First-principles data

HSE06-D3(BJ)//r2SCAN+rVV10 run on bare noncrystalline HfO2, tricarbonyl(trimethylenemethane)ruthenium adsorbed on a full inhibitor layer of butanethiol (bound by BuSH → C4H9S* + H*; 0.8 per nm²), 1.19 nm² cell (remark: not checked against measurements; one patch of a glass that a learned potential made) finished: molecular E_ads, negative for exothermic adsorption = -1.23 eV
r2SCAN+rVV10 run on clean TiN (100) facet, reaction [C2H5S2]* + Ru(tmm)(CO)3 → [C2H5S2]Ru(tmm)(CO)2* + CO (Ru(tmm)(CO)3 = tricarbonyl(trimethylenemethane)ruthenium) at a full inhibitor layer of 1,2-ethanedithiol (bound by ethanedithiol → C2H5S2* + ½ H2; 3.4 per nm²), 1.78 nm² cell (remark: an unconfirmed saddle; its electronic state is in doubt; the reference layer relaxed to a lower form) finished: Bader partial charge on the reacting S atom in the transition-state structure = -0.51 e, Bader partial charge on the reacting Ru atom in the transition-state structure = 0.83 e, Bader partial charge on the reacting C atom in the transition-state structure = 1.15 e
transition-state theory on HSE06-D3(BJ)//r2SCAN+rVV10 (no better than guessing on published processes) run on Si0.5Ge0.5(100)-(2×1), with one H on each dimer atom versus amorphous SiO2 with 4.1 OH per nm², initial uptake of RuO4 with no inhibitor, precursor at 10 Pa (remark: r2SCAN+rVV10 missed its lab check on sticking probabilities; first steps on ideal surfaces, not a film's selectivity; one patch of a glass that a learned potential made; the limits are for a further step that takes 1 s or no time; the slab has a lower form; this approach missed its lab check on selectivity) finished: lower limit of [log10 R_uptake(H-terminated SiGe) − log10 R_uptake(SiO2)] at 150 °C = 13.2, lower limit of [log10 R_uptake(H-terminated SiGe) − log10 R_uptake(SiO2)] at 250 °C = 11.2, lower limit of [log10 R_uptake(H-terminated SiGe) − log10 R_uptake(SiO2)] at 350 °C = 9.7, upper limit of log10 uptake-rate selectivity for H-terminated SiGe over SiO2 at 150 °C = 24.9, upper limit of log10 uptake-rate selectivity for H-terminated SiGe over SiO2 at 250 °C = 22.9, upper limit of log10 uptake-rate selectivity for H-terminated SiGe over SiO2 at 350 °C = 21.4
r2SCAN+rVV10 run on amorphous MoO3 with 4.1 OH per nm² (a model of molybdenum's native oxide), carrying the product of Ru(chd)(CO)3 → Ru(chd)(CO)2* + CO, reaction Ru(chd)(CO)2* + H2 → RuH(CO)2(chd·H)*, 1.46 nm² cell (remark: its electronic state is in doubt; one patch of a glass that a learned potential made; the precursor's own reaction is doubtful) finished: lower bound on the imaginary frequency along the reaction coordinate at the transition state = 910 cm^-1
RPBE//r2SCAN+rVV10 run on Mo(110)-(2×1)-O (0.5 ML, threefold hollow sites), reaction RuCp2 → C10H9Ru* + H* (by C-H scission, with the H going to the surface's O; RuCp2 = bis(cyclopentadienyl)ruthenium), 1.12 nm² cell (remark: r2SCAN+rVV10 missed its lab check on barriers) finished: activation barrier relative to the adsorbed state = 1.12 eV, ΔETS (vs. separated reactants) = 1.49 eV
transition-state theory on optB88-vdW//r2SCAN+rVV10 run on bare Cu(111) slab, reaction HfCp2Me2 → Hf(C5H5)2Me* + Me* (HfCp2Me2 = bis(cyclopentadienyl)dimethylhafnium) at a full inhibitor layer of pyridine (bound by pyridine → C5H4N* + ½ H2; 4.7 per nm²), less one molecule per cell,, 1.48 nm² cell, gas at 10 Pa (remark: not checked against measurements; from a constrained structure, not a true saddle; its electronic state is in doubt; with estimated vibrations) finished: Arrhenius activation energy referenced to the adsorbed state at 250 °C = 1.78 eV, log10 of the forward rate constant from the adsorbed state (s⁻¹) at 250 °C = -5.1, log kb (base 10, backward reaction, s⁻¹) at 250 °C = 5.6, log10(forward TOF / s⁻¹) at 250 °C, without the back reaction = -11.3
transition-state theory on rev-vdW-DF2//r2SCAN+rVV10 run on bare W(110), reaction HfCp(NMe2)3 → Hf(C5H5)(NMe2)2* + NMe2* (HfCp(NMe2)3 = (cyclopentadienyl)tris(dimethylamido)hafnium) at a full inhibitor layer of ethanethiol (bound by EtSH → C2H5S* + ½ H2; 6.1 per nm²), 1.48 nm² cell, gas at 10 Pa (remark: not checked against measurements; from a constrained structure, not a true saddle; with estimated vibrations) finished: log10 of the forward rate constant from the adsorbed state (s⁻¹) at 250 °C = -47.0
transition-state theory on optB88-vdW//r2SCAN+rVV10 run on bare Ru(0001) slab, reaction C5H14NSi* → CH2* + C4H12NSi* at a full inhibitor layer of (dimethylamino)trimethylsilane (bound by SiMe3(NMe2) → SiC5H14N* + ½ H2; 1.9 per nm²), 1.57 nm² cell (remark: r2SCAN+rVV10 missed its lab check on layers' densities and losses; a lower path may exist; the products may lie far above their lowest places; with estimated vibrations) finished: log kb (base 10, backward reaction, s⁻¹) at 250 °C = 9.5
r2SCAN+rVV10 run on non-crystalline InGaZnO4 with 6.9 surface OH groups per square nanometer, reaction O-H* + Hf(NEtMe)4 → O-Hf(NEtMe)3* + HNEtMe (Hf(NEtMe)4 = tetrakis(ethylmethylamido)hafnium), 2.33 nm² cell (remark: this method missed its lab check on barriers; one patch of a glass that a learned potential made; other bonds change too; the slab has a lower form) finished: ΔETS (vs. separated reactants) = -2.52 eV
r2SCAN+rVV10 run on Cu2O(100) with 5.6 bridging OH per nm² (a model of copper's native oxide), carrying the product of O-H* + MoF6 → O-MoF5* + HF, reaction MoF5* + H2 → MoHF4* + HF, 1.43 nm² cell (remark: the precursor's own reaction is doubtful; the saddle covers only part of the step) finished: H–F separation at the saddle point for the bond that forms = 2.01 Å, Mo–H separation at the saddle point for the bond that forms = 2.56 Å, H-H distance at the transition state, for a bond that the reaction breaks = 0.76 Å, dTS(Mo–F) of the bond cleaved in the reaction = 3.59 Å, lower bound on the imaginary frequency along the reaction coordinate at the transition state = 139 cm^-1, zero-point correction to the TS energy referenced to the separated reactants = 0.10 eV
rev-vdW-DF2//r2SCAN+rVV10 run on non-crystalline Al2O3 with 7.2 surface OH groups per square nanometer, reaction MoCl5 → MoCl4* + Cl* at a full inhibitor layer of octylphosphonic acid (bound by OctPO3H2 → OctPO3H2*; 4.5 per nm²), 1.11 nm² cell (remark: not checked against measurements; from a constrained structure, not a true saddle; one patch of a glass that a learned potential made; the reference layer relaxed to a lower form; the slab has a lower form) finished: ΔETS (vs. separated reactants) = 4.62 eV, activation barrier relative to the adsorbed state = 5.10 eV, shift of the transition-state energy by the inhibitor, inhibited less uninhibited surface, each at its best site = 6.03 eV
r2SCAN+rVV10 run on wurtzite CoO(0001) with 5.7 bridging OH per nm² (a model of cobalt's native oxide), reaction O-H* + HfCl4 → O-HfCl3* + HCl at a full inhibitor layer of butylphosphonic acid (bound by BuPO3H2 → PC4H10O3* + H*; 2.8 per nm²), less one molecule per cell,, 1.40 nm² cell (remark: not checked against measurements; from a constrained structure, not a true saddle) finished: ΔETS (vs. separated reactants) = -1.34 eV, activation barrier relative to the adsorbed state = 1.74 eV, shift of the transition-state energy by the inhibitor, inhibited less uninhibited surface, each at its best site = 1.18 eV
transition-state theory on rev-vdW-DF2//r2SCAN+rVV10 run on bare Pt(111) slab, MoO2Cl2 adsorbed on a full inhibitor layer of acetic acid (bound by AcOH → C2H3O2* + ½ H2; 7.2 per nm²), less one molecule per cell,, 1.67 nm² cell (remark: not checked against measurements; with estimated vibrations) finished: Arrhenius activation energy for molecular desorption (400 °C) = 0.45 eV, log10 of the molecular desorption rate constant in s⁻¹ at 250 °C = 12.1, log10 of the molecular desorption rate constant in s⁻¹ at 400 °C = 13.1
transition-state theory on rev-vdW-DF2//r2SCAN+rVV10 run on non-crystalline SiO2 with 4.1 surface OH groups per square nanometer, bis(ethylcyclopentadienyl)ruthenium adsorbed on a full inhibitor layer of (dimethylamino)dimethyl(octyl)silane (bound by SiMe2(nOct)(NMe2) + H* → SiC10H23* + C2H7N; 2.8 per nm²), 1.45 nm² cell (remark: not checked against measurements; one patch of a glass that a learned potential made; the slab has a lower form; with estimated vibrations) finished: Arrhenius activation energy for molecular desorption (250 °C) = 0.93 eV, log10 of the molecular desorption rate constant in s⁻¹ at 150 °C = 7.1, log10 of the molecular desorption rate constant in s⁻¹ at 250 °C = 9.3, log10 of the molecular desorption rate constant in s⁻¹ at 350 °C = 10.7
rev-vdW-DF2//r2SCAN+rVV10 run on bare CoSi2(111), ending in a Si-Co-Si trilayer, reaction Hf(NMe2)4 → C8H23HfN4* + H* (by C-H scission; Hf(NMe2)4 = tetrakis(dimethylamido)hafnium) at a full inhibitor layer of aniline (bound by aniline → C6H6N* + H*; 3.6 per nm²), less one molecule per cell,, 1.10 nm² cell (remark: not checked against measurements) finished: reaction energy from the separated reactants to the adsorbed products = -0.16 eV
optB88-vdW//r2SCAN+rVV10 run on amorphous WO3 with 4.1 OH per nm² (a model of tungsten's native oxide), carrying the product of O-H* + Ru(C6H6)(chd) → O-Ru(C6H6)(chd·H)*, reaction Ru(C6H6)(chd·H)* + H2 → RuH(C6H6)* + chd·H2, 1.46 nm² cell (remark: not checked against measurements; one patch of a glass that a learned potential made) finished: overall energy change of reaction from isolated reactants to isolated products = 0.12 eV
transition-state theory on HSE06-D3(BJ)//r2SCAN+rVV10 run on hydroxylated h-La2O3(0001) with 10.0 OH nm⁻², reaction [C4H9S]* + Ru(EtCp)2 → EtCp* + [C4H9S]Ru(EtCp) (Ru(EtCp)2 = bis(ethylcyclopentadienyl)ruthenium) at a full inhibitor layer of butanethiol (bound by BuSH + OH* → C4H9S* + H2O; 5.8 per nm²), 1.20 nm² cell, gas at 10 Pa (remark: not checked against measurements; crowded by its periodic images; from a constrained structure, not a true saddle; the final products' energy is unknown; the slab has a lower form; the surface has many forms, and lower ones may exist; with estimated vibrations) finished: log10(net TOF / s⁻¹) at 150 °C, without competing reactions = -124.9, log10(net TOF / s⁻¹) at 250 °C, without competing reactions = -101.3, log10(net TOF / s⁻¹) at 350 °C, without competing reactions = -85.3
transition-state theory on rev-vdW-DF2//r2SCAN+rVV10 (no better than guessing on published processes) run on TiN(111) bearing a full monolayer of O on the next N sites, one third of them capped with H, vs. amorphous SiO2 at 4.1 OH/nm², initial uptake of WCl5 with no inhibitor, precursor at 10 Pa (remark: this method missed its lab check on sticking probabilities; first steps on ideal surfaces, not a film's selectivity; one patch of a glass that a learned potential made; the slab has a lower form; this approach missed its lab check on selectivity; uptake on oxidised TiN may be too low) finished: log10 of the uptake rate on oxidised TiN over that on SiO2 at 250 °C = -2.5, log10 of the uptake rate on oxidised TiN over that on SiO2 at 400 °C = -2.1, log10 of the uptake rate on oxidised TiN over that on SiO2 at 550 °C = -1.9
rev-vdW-DF2//r2SCAN+rVV10 run on clean c-TaN(100), distorted, reaction MoO2Cl2 → MoO2Cl* + Cl* at a full inhibitor layer of bis(dimethylamino)dimethylsilane (bound by SiMe2(NMe2)2 → SiC4H12N* + C2H6N*; 1.3 per nm²), 1.54 nm² cell (remark: not checked against measurements; from a constrained structure, not a true saddle; its electronic state is in doubt; the ideal slab's distortion is peculiar to this cell) finished: ΔETS (vs. separated reactants) = -4.85 eV, shift of the transition-state energy by the inhibitor, inhibited less uninhibited surface, each at its best site = 0.07 eV
transition-state theory on optB88-vdW//r2SCAN+rVV10 run on non-crystalline TiO2 with 4.1 surface OH groups per square nanometer, reaction Ru(acac)2(CO)2 → Ru(acac)2(CO)* + CO (Ru(acac)2(CO)2 = bis(acetylacetonato)dicarbonylruthenium), 1.46 nm² cell, gas at 10 Pa (remark: r2SCAN+rVV10 missed its lab check on sticking probabilities; a lower, reacted state exists; one patch of a glass that a learned potential made; with estimated vibrations) finished: log10(net TOF / s⁻¹) at 150 °C, without competing reactions = -5.3, log10(net TOF / s⁻¹) at 250 °C, without competing reactions = -4.8, log10(net TOF / s⁻¹) at 350 °C, without competing reactions = -4.5, log10(net TOF / s⁻¹) at 450 °C, without competing reactions = -4.3
transition-state theory on optB88-vdW//r2SCAN+rVV10 (no better than guessing on published processes) run on θ-TaN(0001), with a full layer of NH in the places of the next N versus methylated amorphous SiO2 (a model of SiOCH), with 2.8 Si-CH3 and 1.4 OH per nm², initial uptake of bis(ethylcyclopentadienyl)ruthenium with no inhibitor, precursor at 10 Pa (remark: r2SCAN+rVV10 missed its lab check on sticking probabilities; first steps on ideal surfaces, not a film's selectivity; one patch of a glass that a learned potential made; the slab may have a lower form; this approach missed its lab check on selectivity; uptake on SiOCH may be too high) finished: decadic logarithm of the precursor uptake rate on TaN covered with NH divided by that on SiOCH at 250 °C = -8.9, decadic logarithm of the precursor uptake rate on TaN covered with NH divided by that on SiOCH at 350 °C = -8.1
optB88-vdW//r2SCAN+rVV10 run on Si(100) (2×1) reconstructed surface with every dimer atom capped by one Cl, MoOCl4 adsorbed, 1.18 nm² cell (remark: not checked against measurements) finished: molecular E_ads, negative for exothermic adsorption = -0.58 eV
r2SCAN+rVV10 run on rutile SnO2(110) terminated by 4.7 terminal and 4.7 bridging OH groups per nm², reaction O-H* + RuCp2 → O-Ru(C5H5)* + CpH (RuCp2 = bis(cyclopentadienyl)ruthenium), 1.29 nm² cell (remark: this method missed its lab check on barriers; an electron probably moves on adsorption; other bonds change too; sensitive to the slab's thickness) finished: activation barrier relative to the adsorbed state = 1.71 eV
rev-vdW-DF2//r2SCAN+rVV10 run on β-Si3N4(0001) with 6.0 OH and 6.0 NH per nm², carrying the product of O-H* + RuCpEt(CO)2 → O-Ru(C5H5)(CO)2* + C2H6, reaction Ru(C5H5)(CO)2* + H2 → RuH(CO)2* + CpH, 1.50 nm² cell (remark: not checked against measurements; a lower path may exist; the slab has a lower form) finished: activation barrier relative to the adsorbed state = 2.01 eV, ΔETS (vs. separated reactants) = 1.93 eV